Calculated properties

[PBE0-D3(BJ)] gaseous Pt(acac)2, acac: acetylacetonato: molecular dipole moment = 0.00 D, HOMO energy level = -5.95 eV, calculated H-L gap = 4.65 eV, E_ZPE = 598.5 kJ mol⁻¹, S°_298 = 539 J/(mol K), harmonic vibrational frequency of the most intense IR band = 1628 cm-1
[PBE0-D3(BJ)] gaseous Zr(NMe2)2(OiPr)2: molecular dipole moment = 0.29 D, HOMO energy level = -5.87 eV, calculated H-L gap = 5.58 eV, E_ZPE = 939.5 kJ mol⁻¹, S°_298 = 684 J/(mol K), harmonic vibrational frequency of the most intense IR band = 1199 cm-1
[PBE0-D3(BJ)] gaseous YCl3(py), py: pyridine: molecular dipole moment = 8.37 D, HOMO energy level = -8.35 eV, calculated H-L gap = 5.75 eV, E_ZPE = 247.0 kJ mol⁻¹, S°_298 = 474 J/(mol K), harmonic vibrational frequency of the most intense IR band = 360 cm-1
[scalar-relativistic r²SCAN] an isolated pair of neutral Ga and Sr atoms, lowest electronic state found, positive if the Sr end is positive: dipole moment μ at an interatomic distance of 0.25 Å = -1.54 D, dipole moment μ at an interatomic distance of 0.3 Å = 3.93 D, dipole moment μ at an interatomic distance of 0.35 Å = 4.31 D, dipole moment μ at an interatomic distance of 0.4 Å = 0.38 D, dipole moment μ at an interatomic distance of 0.45 Å = 2.92 D, dipole moment μ at an interatomic distance of 0.5 Å = 2.28 D
[PBE0-D3(BJ)] gaseous [GaH2Cl]2: molecular dipole moment = 0.00 D, HOMO energy level = -8.42 eV, calculated H-L gap = 7.39 eV, E_ZPE = 83.6 kJ mol⁻¹, S°_298 = 370 J/(mol K), harmonic vibrational frequency of the most intense IR band = 707 cm-1
[scalar-relativistic r²SCAN] isolated neutral Ge–Ag atom pair, lowest electronic state located, positive if the negative end points away from Ag: dipole moment μ at an interatomic distance of 0.3 Å = -1.81 D, dipole moment μ at an interatomic distance of 0.35 Å = -0.52 D, dipole moment μ at an interatomic distance of 0.4 Å = -1.06 D, dipole moment μ at an interatomic distance of 0.45 Å = -0.24 D, dipole moment μ at an interatomic distance of 0.5 Å = -1.48 D, dipole moment μ at an interatomic distance of 0.6 Å = -1.86 D
[PBE0-D3(BJ)] gaseous Hf(CH3O)(MeCp)2(CH3): μ = 2.04 D, HOMO energy level = -6.30 eV, calculated H-L gap = 6.01 eV, ZPVE = 790.4 kJ mol⁻¹, absolute entropy at 298 K and standard pressure = 582 J/(mol K)
[ωB97X-D3(BJ)] gaseous IrH(CO)3: electric dipole moment = 0.53 D
[ωB97M-V without VV10//ωB97X-D3(BJ)] gaseous CHFClBr, name: bromochlorofluoromethane: electric dipole moment = 1.20 D, static electronic polarizability (αxx + αyy + αzz)/3 = 7.65 Å^3
[PBE0-D3(BJ)] gaseous SnMe(NH2)3: molecular dipole moment = 1.38 D, HOMO energy level = -6.76 eV, calculated H-L gap = 6.08 eV, E_ZPE = 293.9 kJ mol⁻¹, S°_298 = 407 J/(mol K), harmonic vibrational frequency of the most intense IR band = 510 cm-1
[ωB97X-D3(BJ)] gaseous RuO3(OSi(OH)(OSiH3)2)(OH) (remark: a species has a lower, rearranged form): electric dipole moment = 1.02 D
[ωB97M-V without VV10//ωB97X-D3(BJ)] gaseous WH4, name: tungsten tetrahydride: electric dipole moment = 0.00 D
[PBE0-D3(BJ)] gaseous SnF4(NHMe2): molecular dipole moment = 7.21 D, HOMO energy level = -9.63 eV, calculated H-L gap = 7.75 eV, E_ZPE = 274.9 kJ mol⁻¹, S°_298 = 435 J/(mol K), harmonic vibrational frequency of the most intense IR band = 630 cm-1
[ωB97M-V without VV10//ωB97X-D3(BJ)] gaseous AlCl(NH2)2, name: diamidochloroaluminium: electric dipole moment = 2.41 D
[PBE0-D3(BJ)] gaseous Li(nacnac), nacnac: N,N'-dimethyl-2,4-pentanediiminato: molecular dipole moment = 2.30 D, HOMO energy level = -4.76 eV, calculated H-L gap = 4.32 eV, E_ZPE = 509.9 kJ mol⁻¹, S°_298 = 424 J/(mol K), harmonic vibrational frequency of the most intense IR band = 1542 cm-1
[PBE0-D3(BJ)] gaseous NiHI: molecular dipole moment = 1.86 D, HOMO energy level = -7.71 eV, calculated H-L gap = 3.56 eV, E_ZPE = 15.0 kJ mol⁻¹, S°_298 = 288 J/(mol K), harmonic vibrational frequency of the most intense IR band = 1929 cm-1
[scalar-relativistic r²SCAN] isolated neutral Mg–Tl atom pair, lowest electronic state located, positive if the negative end points away from Tl: dipole moment μ at an interatomic distance of 2 Å = -0.28 D, dipole moment μ at an interatomic distance of 2.2 Å = -0.52 D, dipole moment μ at an interatomic distance of 2.4 Å = -0.67 D, dipole moment μ at an interatomic distance of 2.6 Å = -0.74 D, dipole moment μ at an interatomic distance of 2.8 Å = -0.75 D
[scalar-relativistic r²SCAN] isolated neutral Rb–Sr atom pair, lowest electronic state located, positive if the negative end points away from Sr: dipole moment μ at an interatomic distance of 1.3 Å = -0.13 D, dipole moment μ at an interatomic distance of 1.4 Å = 0.07 D, dipole moment μ at an interatomic distance of 1.5 Å = 0.14 D, dipole moment μ at an interatomic distance of 1.6 Å = 0.11 D, dipole moment μ at an interatomic distance of 1.8 Å = -0.23 D, dipole moment μ at an interatomic distance of 2 Å = -2.01 D
[ωB97X-D3(BJ)] gaseous Mo((CH3)3CNH)Cl4: electric dipole moment = 4.57 D
[PBE0-D3(BJ)] gaseous Nb((CH3)3CN)(N(CH3)2)3: μ = 1.03 D, HOMO energy level = -5.81 eV, calculated H-L gap = 5.37 eV, ZPVE = 974.4 kJ mol⁻¹, absolute entropy at 298 K and standard pressure = 654 J/(mol K)
[scalar-relativistic r²SCAN] isolated neutral Ni–Bi atom pair, lowest electronic state located, positive if the negative end points away from Bi: dipole moment μ at an interatomic distance of 0.35 Å = -2.59 D, dipole moment μ at an interatomic distance of 0.4 Å = -1.80 D, dipole moment μ at an interatomic distance of 0.45 Å = -4.23 D, dipole moment μ at an interatomic distance of 0.5 Å = -4.38 D, dipole moment μ at an interatomic distance of 0.6 Å = -2.74 D, dipole moment μ at an interatomic distance of 0.7 Å = -1.17 D
[ωB97M-V without VV10//ωB97X-D3(BJ)] gaseous Mn(O2CH), name: (formato)manganese: electric dipole moment = 0.17 D
[ωB97M-V without VV10//ωB97X-D3(BJ)] gaseous GaF3(NHMe2), name: (dimethylamine)trifluorogallium: electric dipole moment = 6.77 D
[ωB97M-V without VV10//ωB97X-D3(BJ)] gaseous Si(OH)(OEt)3, name: triethoxy(hydroxy)silane: electric dipole moment = 0.40 D
[ωB97M-V without VV10//ωB97X-D3(BJ)] gaseous Mo(C2H4)(CO), name: carbonyl(ethylene)molybdenum (remark: a ground state's spin is unsure): electric dipole moment = 0.30 D
[PBE0-D3(BJ)] gaseous [NbI5]2: molecular dipole moment = 0.00 D, HOMO energy level = -7.07 eV, calculated H-L gap = 2.63 eV, E_ZPE = 19.1 kJ mol⁻¹, S°_298 = 745 J/(mol K), harmonic vibrational frequency of the most intense IR band = 244 cm-1
[PBE0-D3(BJ)] gaseous Rh(iPr-amd)(C2H4)2, iPr-amd: N,N'-diisopropylacetamidinato: molecular dipole moment = 2.00 D, HOMO energy level = -5.48 eV, calculated H-L gap = 4.61 eV, E_ZPE = 929.8 kJ mol⁻¹, S°_298 = 586 J/(mol K), harmonic vibrational frequency of the most intense IR band = 1566 cm-1
[scalar-relativistic r²SCAN] isolated neutral Sr–In atom pair, lowest electronic state located, positive if the negative end points away from In: dipole moment μ at an interatomic distance of 0.7 Å = -4.91 D, dipole moment μ at an interatomic distance of 0.8 Å = -5.73 D, dipole moment μ at an interatomic distance of 0.9 Å = -6.07 D, dipole moment μ at an interatomic distance of 1 Å = -6.64 D, dipole moment μ at an interatomic distance of 1.1 Å = -7.23 D, dipole moment μ at an interatomic distance of 1.2 Å = -7.72 D
[scalar-relativistic r²SCAN] isolated neutral B–F atom pair, lowest electronic state located, positive if the negative end points away from F: dipole moment μ at an interatomic distance of 0.25 Å = -1.35 D, dipole moment μ at an interatomic distance of 0.3 Å = -1.63 D, dipole moment μ at an interatomic distance of 0.35 Å = -1.87 D, dipole moment μ at an interatomic distance of 0.4 Å = -3.27 D, dipole moment μ at an interatomic distance of 0.45 Å = 1.45 D, dipole moment μ at an interatomic distance of 0.5 Å = 2.79 D
[PBE0-D3(BJ)] gaseous Ni(dmap)2, dmap: 1-dimethylamino-2-propoxo (remark: a ground state's spin is unsure): molecular dipole moment = 0.37 D, HOMO energy level = -5.26 eV, calculated H-L gap = 5.01 eV, E_ZPE = 911.9 kJ mol⁻¹, S°_298 = 546 J/(mol K), harmonic vibrational frequency of the most intense IR band = 3019 cm-1
[PBE0-D3(BJ)] gaseous SbH2(NH2): molecular dipole moment = 1.03 D, HOMO energy level = -7.33 eV, calculated H-L gap = 6.42 eV, E_ZPE = 102.3 kJ mol⁻¹, S°_298 = 284 J/(mol K), harmonic vibrational frequency of the most intense IR band = 1901 cm-1
[scalar-relativistic r²SCAN] isolated neutral Ar–Te atom pair, lowest electronic state located, positive if the negative end points away from Te: dipole moment μ at an interatomic distance of 0.25 Å = 3.39 D, dipole moment μ at an interatomic distance of 0.3 Å = 1.85 D, dipole moment μ at an interatomic distance of 0.35 Å = 2.58 D, dipole moment μ at an interatomic distance of 0.4 Å = -3.71 D, dipole moment μ at an interatomic distance of 0.45 Å = -3.74 D, dipole moment μ at an interatomic distance of 0.5 Å = -3.42 D